Calculated properties

According to LC-ωPBE-D3(BJ)/SMD//B3LYP-D4, the aqueous cleavage of the Si-O bond of Si-OH at a corner of the cage Si4O6, whose other corners bear H (a cluster model of SiO2) by HF2⁻ (explicit solvation by 3 further H2O, 1 mol dm⁻³ etchant, by an associative mechanism) (remark: this method missed its lab check) has a G(product complex) − G(separated reactants) at 25 °C of -0.8 kJ/mol.
According to PBEsol on r2SCAN+rVV10 geometries, a wurtzite Al0.67Sc0.33N(0001) slab between two VN(001) contacts held at equal potential (monodomain ordered-alloy ferroelectric (zigzag minority-cation chains) 8 cation layers thick, B1 VN constrained to its in-plane lattice, abrupt interfaces) (remark: the same calculation in HSE06 missed its lab check; sensitive to spin) has an electron barrier height for polarization directed away from the interface of 1.15 eV, an electron barrier height for polarization directed toward the interface of 0.49 eV, a hole Schottky barrier height with polarization pointing away from the interface of 1.37 eV and a hole SBH at the interface on the head side of the polarization vector of 2.04 eV.
According to binary-encounter-Bethe (BEB) theory on Hartree-Fock orbitals with an ωB97M-V threshold, gaseous InMe(OH) (name: hydroxo(methyl)indium) (remark: this method missed its lab check) has a peak electron-impact total ionization cross section (TICS) of 8.96 Å².
At the r²SCAN level, an In atom (bonded to 5 O at 2.06 to 2.20 Å) in a-InGaO (In:Ga = 1:1) (defect-free, melt-quenched sample 7) (remark: such values missed their lab check, which had only other elements; a learned potential made the glass) shows a ¹¹⁵In C_Q of 253 MHz and a quadrupolar asymmetry parameter η_Q of 0.55.
According to a mean-field microkinetic model on r2SCAN+rVV10//rev-vdW-DF2 (worse than guessing on published processes), thermal ALD of MoSi2 on Si-terminated hexagonal MoSi2(10-11) from MoF5, then Si3H8 (doses: 10 Pa for 2 s then 100 Pa for 10 s, with 5 s purges) (remark: this model missed its lab check; some by-products' volatility is assumed; saturation is unsure, as dense layers rebuild the surface; self-limited growth, off the film's composition) has a net growth per cycle (GPC) of Mo at 100 °C of 0.45 atoms/nm² and a net growth per cycle (GPC) of Si at 100 °C of 0.40 atoms/nm².
At the rev-vdW-DF2 level, the reaction HfH(cyclo[CCHCHCHCH])(NH)Cl* → HfH(cyclo[CCHCHCHCH])(NH)* + Cl* on Hf/N-terminated HfN(100) (remark: this method missed its lab check) shows an activation energy (E_a) relative to the adsorbed reactant state of 0.32 eV.
According to GGA-PBEsol, the band of the Ga-O stretch of OH bonded to Ga (one mode per cell) at the reacting site before the step O-SnMe3* + H2O → O-SnMe2(OH)* + CH4 (earlier: SnMe4 binds at O-H and loses Me as CH4) on amorphous InGaZnO4 with 6.9 OH/nm² (slab model with a cell area of 1.2 nm²) (remark: one small patch, and a learned potential made the glass) has an average length of the stretching bonds of 1.834 angstrom.
According to GGA-PBEsol, randomly located aluminum vacancy defects (V_Al) in YAl (Cmcm, orthorhombic) (defect-to-lattice-site ratio 6.2:100, corresponding to 12% of the aluminum positions) (remark: even the perfect host changes shape in PBEsol, so it may not keep this structure; many defects may have changed form on relaxing; a cell changed shape, which a film might not allow; not fully relaxed) has a N(E_F) of 0.98 states/(eV atom).